rev-vdW-DF2 predicts that the reaction Al(CH3CH(CH2)CH3)3* → Al(CH3CH(CH2)CH3)2* + CH3CH(CH2)CH3* on Al-terminated RuAl(100) (remark: this method missed its lab check) has an activation energy from the adsorbed reactant of 0.57 eV and an ETS − E(gas-phase reactant) of -0.97 eV.
r²SCAN+rVV10//rev-vdW-DF2 predicts that splitting of Ir(C2H4)Cl2* into co-products IrCl2* and C2H4* on the (111) face of iridium (remark: the same calculation in rev-vdW-DF2 missed its lab check) has an activation energy from the adsorbed reactant of 0.50 eV.
RPBE//rev-vdW-DF2 predicts that cyclo[CCCH2CHCHCHCHCH]* → cyclo[CCCHCHCHCHCHCH]* + H* on Si-terminated IrSi(011) (b < a < c) (remark: the barrier may be far too high, as the path may not begin at the reactant's lowest pose) has an activation energy from the adsorbed reactant of 1.32 eV.
rev-vdW-DF2 predicts that surface decomposition of CH2NH* to CH2N* + H* on the Si termination of NiSi2(111) (remark: this method missed its lab check) has an activation energy from the adsorbed reactant of 1.09 eV and an ETS − E(gas-phase reactant) of -0.33 eV.
r²SCAN+rVV10//rev-vdW-DF2 gives SiH2F2* decomposition to SiHF2* + H* on the Si termination of C49-TiSi2(021) in the a < c < b cell setting (remark: the same calculation in rev-vdW-DF2 missed its lab check) an activation energy from the adsorbed reactant of 0.08 eV and an ETS − E(gas-phase reactant) of -0.18 eV.
optB88-vdW//rev-vdW-DF2 gives the reaction Rh(acac)(cod)* → Rh(CH3C(O)CHC(CH2)O)(cod)* + H* on Rh(111) (acac: acetylacetonate, cod: 1,5-cyclooctadiene) (remark: the same calculation in rev-vdW-DF2 missed its lab check) an activation energy from the adsorbed reactant of 0.55 eV and an ETS − E(gas-phase reactant) of -2.20 eV.
r²SCAN+rVV10//rev-vdW-DF2 predicts that CH3CNHC* dissociation to CH3CNC* + H* at the (0001) surface of ruthenium (remark: the same calculation in rev-vdW-DF2 missed its lab check) has an activation energy from the adsorbed reactant of 1.26 eV.
optB88-vdW//rev-vdW-DF2 predicts that HCHO* dissociation to HCO* + H* at the (0001) surface of cobalt (remark: the same calculation in rev-vdW-DF2 missed its lab check) has an activation energy from the adsorbed reactant of 0.23 eV and an ETS − E(gas-phase reactant) of -0.80 eV.
RPBE//rev-vdW-DF2 gives the reaction CO* → C* + O* on Ni/Si-terminated NiSi(010) (axes b < a < c) an activation energy from the adsorbed reactant of 1.45 eV and an ETS − E(gas-phase reactant) of 0.59 eV.
rev-vdW-DF2 predicts that WO2F* dissociation to WOF* + O* at the (110) surface of tungsten (remark: this method missed its lab check) has an activation energy from the adsorbed reactant of 0.09 eV.
rev-vdW-DF2 predicts that the reaction SiCl2* → SiCl* + Cl* on Si-terminated tetragonal WSi2(112) (remark: this method missed its lab check) has an activation energy from the adsorbed reactant of 0.29 eV and an ETS − E(gas-phase reactant) of -1.91 eV.
optB88-vdW//rev-vdW-DF2 gives CH2CHCC* → CHCHCC* + H* on Al/Rh-terminated RhAl(110) (remark: the same calculation in rev-vdW-DF2 missed its lab check) an activation energy from the adsorbed reactant of 0.69 eV.